First-principles data

Task: estimate the PBEsol result for Rb5PI2 (space group P4/mmm, tetragonal).
Answer: volume 60.7 Å^3/atom

Task: estimate the HSE06@PBE result for magnesium iodide (MgI2) (space group R-3m, rhombohedral) ((0001) in-plane biaxial strain of -2.4%).
Answer: computed minimum vertical band gap 4.612 eV

Task: estimate the r2SCAN result for D022 titanium trialuminide.
Answer: volume 15.6 Å^3/atom

Q: What does PBEsol give for a sheet of SnGeSe2 (+2% biaxial strain in its plane) (remark: doubtful)?
A: The CBM depth below vacuum is 3.75 eV.